1. decomposition of surface-bound CHCHCHC to surface CHCHCH and a C adatom on Si-terminated tetragonal MoSi2(112): harmonic transition-state theory on r²SCAN+rVV10//rev-vdW-DF2 (remark: the same calculation in rev-vdW-DF2 missed its lab check on barriers; the surface itself rearranges) 300 °C reverse rate constant per site at unit coverages, log10(k/s⁻¹) 5.9
2. reaction Ti(N(CH3)2)4* → Ti(CH3NCH2)(N(CH3)2)3* + H* on Si-terminated C49-TiSi2(021) (axes a < c < b): harmonic transition-state theory on RPBE//rev-vdW-DF2 300 °C reverse rate constant per site at unit coverages, log10(k/s⁻¹) 0.1, log10 of the reactive sticking probability at 300 °C -26.7